Simulation summary

| compound | space group | method | imaginary dielectric function ε$_2$ (interband only) at 3 eV | imaginary dielectric function ε$_2$ (interband only) at 5 eV |
|---|---|---|---|---|
| hexagonal Mg1 Sc6 Te2 | P$\bar{6}$2m, hexagonal | DFT-r2SCAN | 8.5 | 9.7 |